Computed values

initially bare Ir(111), after adsorbing 7.9 Br per nm², removal of one surface atom as IrBr3(g), 0.76 nm² cell by RPBE//r2SCAN+rVV10 (remark: not checked against measurements; an upper bound) → removal energy (at the easiest site found, with any ligands taken from the surface) 3.40 eV
a-InGaZnO4 cooled at a rate of 270 × 10¹² K/s, O atom (bonded to 2 In and 1 Ga; to 3 In and 1 Ga without the defect; 2.87 Å from the defect) at an O vacancy holding one H (charge +1; as H on metal; the missing O was bonded to 1 In and 3 Zn; nearest metals Zn at 1.9 Å, Zn at 2.3 Å, In at 2.6 Å, Zn at 2.9 Å and Ga at 3.2 Å) by HSE06 on r2SCAN geometries (remark: such values missed their lab check; a learned potential made the glass; includes a lasting rearrangement of the glass) → quadrupole coupling C_Q of ¹⁷O 5.79 MHz
SrCu2Si2 in I4/mmm, r2SCAN structure by r2SCAN + SOC + Boltzmann transport with a constant mean free path (remark: not checked against measurements) → transverse orbital magnetoresistance Δρ/ρ (averaged over three axes, with field times mean free path at 100 T nm) 0.46 %, transverse orbital magnetoresistance Δρ/ρ (averaged over three axes, with field times mean free path at 1000 T nm) 19 %, longitudinal orbital magnetoresistance Δρ/ρ (averaged over three axes, with field times mean free path at 100 T nm) 0.17 %, longitudinal orbital magnetoresistance Δρ/ρ (averaged over three axes, with field times mean free path at 1000 T nm) 8.2 %
CHCHC adsorbed on the Mo (321) facet by rev-vdW-DF2 → shortest bond from adsorbate C to surface Mo 2.12 Å, longest C-C bond length within the adsorbate 1.45 Å, C-H bond length within the adsorbate 1.10 Å
amorphous In-Ga-Zn oxide (In:Ga:Zn = 4:2:3), O atom (bonded to 2 In, 1 Ga and 1 Zn; 3.22 Å from the defect) at interstitial H (charge -1; as H on metal; nearest metals In at 1.7 Å, In at 2.4 Å, In at 3.1 Å, Zn at 3.3 Å and Zn at 3.6 Å) by r2SCAN (remark: such values missed their lab check; a learned potential made the glass; usually not the lowest form at this charge) → quadrupole coupling C_Q of ¹⁷O -2.36 MHz, field-gradient asymmetry η 0.44
Ru2Si in Pnma, interstitial Si, Si-Ru dumbbell on Ru's site, oriented about ⟨001⟩ by PBEsol + dilute-defect thermodynamics (remark: not checked against measurements) → effective (Arrhenius) formation energy at 300 °C (stoichiometric crystal) 3.13 eV, effective (Arrhenius) formation energy at 300 °C (0.2 at.% excess Ru) 3.82 eV, effective (Arrhenius) formation energy at 300 °C (0.2 at.% excess Si) 2.44 eV
gas-phase dissociative electron attachment e⁻ + SiMe2(NH2)2 → SiMe2(NH2)⁻ + NH2 by CCSD(T)//ωB97X-D3(BJ) (remark: not checked against measurements) → thermochemical threshold energy at 0 K 3.87 eV
zinc-blende Si0.5Ge0.5, interstitial F, an ordered alloy, charge 0, spin 1/2, about Cs symmetry, nucleus: F with 1 Si at 1.64 Å, part of the defect, 2.2 Å from the atom with the most spin by r2SCAN on HSE06 geometries (remark: this charge is never the stable one; in a test radical the isotropic part was over 25% off the all-electron value) → isotropic ¹⁹F hyperfine coupling a 427 MHz, axial ¹⁹F hyperfine coupling b (A∥ = a + 2b) 15.3 MHz